amorphous mixed oxide of indium, gallium and zinc in the atomic proportions 1:1:4, O vacancy holding one H (charge 0; as H on metal; the missing O was bonded to 1 Ga and 2 Zn; nearest metals Zn at 1.7 Å, Ga at 1.8 Å, Zn at 2.1 Å, Zn at 3.1 Å and Zn at 3.2 Å) by LAK on r²SCAN geometries (remark: not checked against measurements; a learned potential made the glass; it may ionize in a larger cell; this form is never the stable one in HSE06) -> overall ESR hyperfine broadening from In, Ga and H nuclei (standard deviation σ) 118.2 mT, residual In, Ga and H hyperfine-induced ESR width without the dominant nucleus (SD of the full spectrum about its centre) 13.4 mT, spin participation ratio (as a fraction of a cell of about 160 atoms) 0.034
amorphous ternary oxide containing indium and gallium in a mole ratio of 1 to 5, O vacancy holding one H (charge 0; as H on metal; the missing O was bonded to 4 Ga; nearest metals Ga at 1.9 Å, Ga at 2.1 Å, Ga at 2.5 Å, Ga at 2.5 Å and Ga at 2.6 Å) by DFT-r2SCAN (remark: not checked against measurements; a learned potential made the glass; it may ionize in a larger cell; this form is never the stable one in HSE06) -> overall ESR hyperfine broadening from In, Ga and H nuclei (standard deviation σ) 103.7 mT, residual In, Ga and H hyperfine-induced ESR width without the dominant nucleus (SD of the full spectrum about its centre) 24.5 mT, spin participation ratio (as a fraction of a cell of about 180 atoms) 0.028
amorphous ternary oxide containing indium and gallium in a mole ratio of 1 to 1, O vacancy holding one H (charge 0; as H on metal; the missing O was bonded to 1 In and 2 Ga; nearest metals Ga at 2.0 Å, Ga at 2.3 Å, In at 2.4 Å, In at 2.7 Å and In at 3.5 Å) by HSE06 on r²SCAN geometries (remark: not checked against measurements; a learned potential made the glass; this form is never the stable one in HSE06) -> overall ESR hyperfine broadening from In, Ga and H nuclei (standard deviation σ) 302.9 mT, residual In, Ga and H hyperfine-induced ESR width without the dominant nucleus (SD of the full spectrum about its centre) 27.5 mT, spin participation ratio (as a fraction of a cell of about 180 atoms) 0.039
amorphous mixed oxide of indium, gallium and zinc in the atomic proportions 4:1:1, O vacancy holding one H (charge 0; with one electron trapped on metals) by HSE06 on r²SCAN geometries (remark: not checked against measurements; a learned potential made the glass; such forms are almost never the stable ones; most sites may ionize in a larger cell; some sites aren't minima in HSE06; some sites ionize in HSE06; some sites have a separate and much higher structure than the next lower charge's) -> mean overall electron spin resonance rms line width due to In, Ga and H hyperfine structure across 10 sites 230.8 mT, standard deviation σ of the entire electron paramagnetic resonance spectrum due to indium, gallium and hydrogen hyperfine splittings, smallest of 10 sites 82.7 mT, maximum standard deviation of the full EPR spectrum due to In, Ga and H hyperfine coupling among 10 sites 502.1 mT, 1σ scatter over 10 sites in the square root of the second central moment of the full ESR spectrum from In, Ga and H hyperfine splittings 137.0 mT
Ga2O3 with an amorphous structure, O vacancy holding one H (charge 0; as H on metal; the missing O was bonded to 4 Ga; nearest metals Ga at 1.7 Å, Ga at 2.2 Å, Ga at 2.2 Å, Ga at 2.3 Å and Ga at 3.4 Å) by DFT-r2SCAN (remark: not checked against measurements; a learned potential made the glass; this form is never the stable one in HSE06) -> overall ESR hyperfine broadening from In, Ga and H nuclei (standard deviation σ) 195.0 mT, residual In, Ga and H hyperfine-induced ESR width without the dominant nucleus (SD of the full spectrum about its centre) 10.0 mT, spin participation ratio (as a fraction of a cell of about 180 atoms) 0.020
amorphous Ga-Zn oxide (Ga:Zn = 5:1), O vacancy holding two H (charge +1; as two H on metals; the missing O was bonded to 2 Ga and 1 Zn; nearest metals Ga at 1.8 Å, Ga at 2.2 Å, Zn at 2.3 Å, Ga at 2.9 Å and Ga at 3.2 Å) by DFT-r2SCAN (remark: not checked against measurements; a learned potential made the glass; the structure isn't a minimum in HSE06; this form is never the stable one in HSE06) -> overall ESR hyperfine broadening from In, Ga and H nuclei (standard deviation σ) 19.6 mT, residual In, Ga and H hyperfine-induced ESR width without the dominant nucleus (SD of the full spectrum about its centre) 9.7 mT, spin participation ratio (as a fraction of a cell of about 170 atoms) 0.030
amorphous mixed oxide of indium, gallium and zinc in the atomic proportions 1:2:1, O vacancy with one H 3.7 Å away (charge 0; as H on metal; the missing O was bonded to 1 In and 2 Ga; the metals nearest to the vacant site are In at 1.7 Å, Ga at 1.8 Å, In at 2.7 Å, Ga at 2.8 Å and Ga at 3.2 Å) by LAK on r²SCAN geometries (remark: not checked against measurements; a learned potential made the glass; it may ionize in a larger cell; this form is never the stable one in HSE06) -> overall ESR hyperfine broadening from In, Ga and H nuclei (standard deviation σ) 226.7 mT, residual In, Ga and H hyperfine-induced ESR width without the dominant nucleus (SD of the full spectrum about its centre) 42.0 mT, spin participation ratio (as a fraction of a cell of about 170 atoms) 0.056
amorphous In-Ga-Zn oxide (In:Ga:Zn = 2:3:1), O vacancy with one H 2.3 Å away (charge 0; as H on metal; the missing O was bonded to 2 Ga and 1 Zn; the metals nearest to the vacant site are Ga at 1.6 Å, Zn at 2.6 Å, Ga at 2.9 Å, Zn at 3.4 Å and Ga at 3.4 Å) by DFT-r2SCAN (remark: not checked against measurements; a learned potential made the glass; this form is never the stable one in HSE06) -> overall ESR hyperfine broadening from In, Ga and H nuclei (standard deviation σ) 139.0 mT, residual In, Ga and H hyperfine-induced ESR width without the dominant nucleus (SD of the full spectrum about its centre) 31.4 mT, spin participation ratio (as a fraction of a cell of about 170 atoms) 0.020
amorphous mixed oxide of indium, gallium and zinc in the atomic proportions 2:1:1, O vacancy holding one H (charge 0; as H on metal; the missing O was bonded to 1 In, 1 Ga and 1 Zn; nearest metals Ga at 1.7 Å, Zn at 1.9 Å, In at 2.5 Å, In at 3.7 Å and In at 3.9 Å) by LAK on r²SCAN geometries (remark: not checked against measurements; a learned potential made the glass; it may ionize in a larger cell; this form is never the stable one in HSE06) -> overall ESR hyperfine broadening from In, Ga and H nuclei (standard deviation σ) 787.5 mT, residual In, Ga and H hyperfine-induced ESR width without the dominant nucleus (SD of the full spectrum about its centre) 20.7 mT, spin participation ratio (as a fraction of a cell of about 170 atoms) 0.024
amorphous mixed oxide of indium, gallium and zinc in the atomic proportions 5:1:3, O vacancy holding one H (charge 0; as H on metal; the missing O was bonded to 2 In and 2 Zn; nearest metals Zn at 2.0 Å, In at 2.1 Å, In at 2.1 Å, Zn at 3.2 Å and Zn at 3.5 Å) by LAK on r²SCAN geometries (remark: not checked against measurements; a learned potential made the glass; it may ionize in a larger cell; this form is never the stable one in HSE06) -> overall ESR hyperfine broadening from In, Ga and H nuclei (standard deviation σ) 359.1 mT, residual In, Ga and H hyperfine-induced ESR width without the dominant nucleus (SD of the full spectrum about its centre) 109.0 mT, spin participation ratio (as a fraction of a cell of about 170 atoms) 0.049
amorphous InGaZnO4 of low density (4.75 g/cm³), O vacancy holding one H (charge 0; as H on metal; the missing O was bonded to 3 In; nearest metals In at 2.3 Å, In at 2.3 Å, In at 3.0 Å, Zn at 3.2 Å and Ga at 3.2 Å) by LAK on r²SCAN geometries (remark: not checked against measurements; a learned potential made the glass; this form is never the stable one in HSE06) -> overall ESR hyperfine broadening from In, Ga and H nuclei (standard deviation σ) 594.7 mT, residual In, Ga and H hyperfine-induced ESR width without the dominant nucleus (SD of the full spectrum about its centre) 11.2 mT, spin participation ratio (as a fraction of a cell of about 170 atoms) 0.029
amorphous In-Ga-Zn oxide (In:Ga:Zn = 1:3:6), O vacancy holding one H (charge 0; as H on metal; the missing O was bonded to 1 In, 2 Ga and 1 Zn; nearest metals Zn at 1.7 Å, Ga at 1.9 Å, Ga at 2.3 Å, In at 2.7 Å and Ga at 3.2 Å) by LAK on r²SCAN geometries (remark: not checked against measurements; a learned potential made the glass; it may ionize in a larger cell; this form is never the stable one in HSE06) -> overall ESR hyperfine broadening from In, Ga and H nuclei (standard deviation σ) 96.8 mT, residual In, Ga and H hyperfine-induced ESR width without the dominant nucleus (SD of the full spectrum about its centre) 33.3 mT, spin participation ratio (as a fraction of a cell of about 150 atoms) 0.047
amorphous In-Ga-Zn oxide (In:Ga:Zn = 4:2:3), O vacancy holding one H (charge 0; with one electron trapped on metals) by DFT-r2SCAN (remark: not checked against measurements; a learned potential made the glass; such forms are almost never the stable ones; most sites may ionize in a larger cell; some sites have a separate and much higher structure than the next lower charge's) -> mean overall electron spin resonance rms line width due to In, Ga and H hyperfine structure across 12 sites 298.1 mT, standard deviation σ of the entire electron paramagnetic resonance spectrum due to indium, gallium and hydrogen hyperfine splittings, smallest of 12 sites 42.1 mT, maximum standard deviation of the full EPR spectrum due to In, Ga and H hyperfine coupling among 12 sites 680.9 mT, 1σ scatter over 12 sites in the square root of the second central moment of the full ESR spectrum from In, Ga and H hyperfine splittings 200.0 mT
amorphous In-Zn oxide (In:Zn = 5:1), O vacancy with one H 3.6 Å away (charge 0; as H on metal; the missing O was bonded to 4 In; the metals nearest to the vacant site are In at 2.0 Å, In at 2.2 Å, In at 2.4 Å, In at 2.5 Å and In at 3.5 Å) by DFT-r2SCAN (remark: not checked against measurements; a learned potential made the glass; it may ionize in a larger cell; this form is never the stable one in HSE06) -> overall ESR hyperfine broadening from In, Ga and H nuclei (standard deviation σ) 168.8 mT, residual In, Ga and H hyperfine-induced ESR width without the dominant nucleus (SD of the full spectrum about its centre) 91.3 mT, spin participation ratio (as a fraction of a cell of about 170 atoms) 0.125